Computed values

Formula, Symmetry, Functional, Result, measured
β-silicon nitride, -, r²SCAN, DOS effective mass of electrons mde 0.76 m₀; valence-band DOS effective mass 1.76 m₀; smallest vertical gap to the next band up among states near the conduction band edge 0.21 eV; electron effective mass in the lightest direction 0.22 m₀; heaviest principal electron mass 1.48 m₀; energy of the lowest opposite-spin conduction state above the conduction band minimum 0.00 eV, "Si3N4 (amorphous): electron mass 0.5 m_e (film, approximate value)"
MgAl2GeN4, I-42m, r²SCAN, DOS effective mass of electrons mde 0.34 m₀; valence-band DOS effective mass 6.29 m₀; smallest vertical gap to the next band up among states near the conduction band edge 0.12 eV; electron effective mass in the lightest direction 0.29 m₀; heaviest principal electron mass 0.50 m₀; energy of the lowest opposite-spin conduction state above the conduction band minimum 0.00 eV, -
calcium yttrium sulfide CaY2S4, Pnma, r2SCAN+rVV10, DOS effective mass of electrons mde 0.59 m₀; valence-band DOS effective mass 1.31 m₀; smallest vertical gap to the next band up among states near the conduction band edge 0.23 eV; electron effective mass in the lightest direction 0.29 m₀; heaviest principal electron mass 1.24 m₀; energy of the lowest opposite-spin conduction state above the conduction band minimum 0.00 eV, -
ordered Mg0.5Cd0.5O, R-3m, "r2SCAN, without spin-orbit coupling, at 300 K", DOS effective mass of electrons mde 0.26 m₀; valence-band DOS effective mass 10.63 m₀, -
sodium thiocyanate, Pnma, r²SCAN, DOS effective mass of electrons mde 3.21 m₀; valence-band DOS effective mass 4.28 m₀; smallest vertical gap to the next band up among states near the conduction band edge 0.00 eV; electron effective mass in the lightest direction 0.71 m₀; heaviest principal electron mass 6.29 m₀; energy of the lowest opposite-spin conduction state above the conduction band minimum 0.00 eV, -
CaAs2O6, P-31m, r²SCAN, DOS effective mass of electrons mde 0.49 m₀; valence-band DOS effective mass 17.87 m₀; smallest vertical gap to the next band up among states near the conduction band edge 1.64 eV; electron effective mass in the lightest direction 0.44 m₀; heaviest principal electron mass 0.67 m₀; energy of the lowest opposite-spin conduction state above the conduction band minimum 0.00 eV, -
silver zinc indium telluride AgZn2InTe4, I-42m, "r2SCAN, without spin-orbit coupling, at 300 K", DOS effective mass of electrons mde 0.10 m₀; valence-band DOS effective mass 1.14 m₀, -
ZrGeO4, I41/a, "r2SCAN, without spin-orbit coupling, at 300 K", DOS effective mass of electrons mde 3.87 m₀; valence-band DOS effective mass 9.19 m₀, -
Ba2ZnTeO6, Fm-3m, "r2SCAN, without spin-orbit coupling, at 300 K", DOS effective mass of electrons mde 0.25 m₀; valence-band DOS effective mass 7.16 m₀, -
BaSrNBr, R3m, "a calculation of effective masses (r2SCAN on HSE06's structure, without spin-orbit coupling)", DOS effective mass of electrons mde 1.46 m₀; valence-band DOS effective mass 25.23 m₀; average hole effective mass 9.20 m₀; smallest vertical gap to the next band up among states near the conduction band edge 1.98 eV; electron effective mass in the lightest direction 0.59 m₀; heaviest principal electron mass 0.71 m₀, -
Bi12TiO20, I23, r²SCAN, DOS effective mass of electrons mde 1.54 m₀; valence-band DOS effective mass 2.80 m₀; smallest vertical gap to the next band up among states near the conduction band edge 0.00 eV; electron effective mass in the lightest direction 0.72 m₀; heaviest principal electron mass 0.72 m₀; energy of the lowest opposite-spin conduction state above the conduction band minimum 0.00 eV, -
orthorhombic rubidium calcium fluoride, -, r²SCAN, DOS effective mass of electrons mde 0.51 m₀; valence-band DOS effective mass 20.38 m₀; smallest vertical gap to the next band up among states near the conduction band edge 1.73 eV; electron effective mass in the lightest direction 0.51 m₀; heaviest principal electron mass 0.52 m₀; energy of the lowest opposite-spin conduction state above the conduction band minimum 0.00 eV, -
MgAs2O6, P-31m, r²SCAN, DOS effective mass of electrons mde 0.40 m₀; valence-band DOS effective mass 15.60 m₀; smallest vertical gap to the next band up among states near the conduction band edge 1.92 eV; electron effective mass in the lightest direction 0.36 m₀; heaviest principal electron mass 0.51 m₀; energy of the lowest opposite-spin conduction state above the conduction band minimum 0.00 eV, -
HfZrS6, Pm, r2SCAN+rVV10, DOS effective mass of electrons mde 1.46 m₀; valence-band DOS effective mass 2.19 m₀; smallest vertical gap to the next band up among states near the conduction band edge 0.56 eV; electron effective mass in the lightest direction 0.33 m₀; heaviest principal electron mass 14.52 m₀; energy of the lowest opposite-spin conduction state above the conduction band minimum 0.00 eV, -
ZnHfN2, P3m1, r²SCAN, DOS effective mass of electrons mde 7.34 m₀; valence-band DOS effective mass 1.19 m₀; smallest vertical gap to the next band up among states near the conduction band edge 1.72 eV; electron effective mass in the lightest direction 0.75 m₀; heaviest principal electron mass 4.23 m₀; energy of the lowest opposite-spin conduction state above the conduction band minimum 0.00 eV, -
sodium bismuthate, Pnma, r²SCAN, DOS effective mass of electrons mde 0.69 m₀; valence-band DOS effective mass 10.28 m₀; smallest vertical gap to the next band up among states near the conduction band edge 1.53 eV; electron effective mass in the lightest direction 0.63 m₀; heaviest principal electron mass 0.84 m₀; energy of the lowest opposite-spin conduction state above the conduction band minimum 0.00 eV, -
zircon-type LuVO4, I41/amd, "a calculation of effective masses (r2SCAN on HSE06's structure, without spin-orbit coupling)", DOS effective mass of electrons mde 1.19 m₀; valence-band DOS effective mass 7.21 m₀; average hole effective mass 5.64 m₀; smallest vertical gap to the next band up among states near the conduction band edge 0.51 eV; electron effective mass in the lightest direction 0.99 m₀; heaviest principal electron mass 1.37 m₀, -
strontium tungsten nitride SrWN3, P1, r²SCAN, DOS effective mass of electrons mde 4.50 m₀; valence-band DOS effective mass 5.05 m₀; smallest vertical gap to the next band up among states near the conduction band edge 1.27 eV; electron effective mass in the lightest direction 0.57 m₀; heaviest principal electron mass 41.31 m₀; energy of the lowest opposite-spin conduction state above the conduction band minimum 0.00 eV, -
SrSi2O5, C2/c, r²SCAN, DOS effective mass of electrons mde 0.48 m₀; valence-band DOS effective mass 3.99 m₀; smallest vertical gap to the next band up among states near the conduction band edge 0.94 eV; electron effective mass in the lightest direction 0.47 m₀; heaviest principal electron mass 0.51 m₀; energy of the lowest opposite-spin conduction state above the conduction band minimum 0.00 eV, -
zircon-type ScVO4, I41/amd, "a calculation of effective masses (r2SCAN on HSE06's structure, without spin-orbit coupling)", DOS effective mass of electrons mde 1.12 m₀; valence-band DOS effective mass 4.35 m₀; average hole effective mass 3.68 m₀; smallest vertical gap to the next band up among states near the conduction band edge 0.78 eV; electron effective mass in the lightest direction 0.90 m₀; heaviest principal electron mass 1.30 m₀, -
arsenic trioxide, Fd-3m, "a calculation of effective masses (r2SCAN on HSE06's structure, without spin-orbit coupling)", DOS effective mass of electrons mde 3.65 m₀; valence-band DOS effective mass 28.20 m₀; average hole effective mass 14.46 m₀; smallest vertical gap to the next band up among states near the conduction band edge 0.00 eV; electron effective mass in the lightest direction 1.98 m₀; heaviest principal electron mass 1.98 m₀, -
ordered CdTe0.875S0.125, F-43m, "a calculation of effective masses (r2SCAN on HSE06's structure, without spin-orbit coupling)", DOS effective mass of electrons mde 0.11 m₀; valence-band DOS effective mass 1.81 m₀; average hole effective mass 0.64 m₀; smallest vertical gap to the next band up among states near the conduction band edge 1.14 eV; electron effective mass in the lightest direction 0.12 m₀; heaviest principal electron mass 0.12 m₀, -
lithium mercury tin selenide Li2HgSnSe4, I-42m, r2SCAN+rVV10, DOS effective mass of electrons mde 0.17 m₀; valence-band DOS effective mass 1.96 m₀; smallest vertical gap to the next band up among states near the conduction band edge 1.97 eV; electron effective mass in the lightest direction 0.16 m₀; heaviest principal electron mass 0.21 m₀; energy of the lowest opposite-spin conduction state above the conduction band minimum 0.00 eV, -
GaAlI4, Pnna, "a calculation of effective masses (r2SCAN on HSE06's structure, without spin-orbit coupling)", DOS effective mass of electrons mde 1.08 m₀; valence-band DOS effective mass 5.93 m₀; average hole effective mass 5.65 m₀; smallest vertical gap to the next band up among states near the conduction band edge 0.00 eV; electron effective mass in the lightest direction 0.57 m₀; heaviest principal electron mass 2.20 m₀, -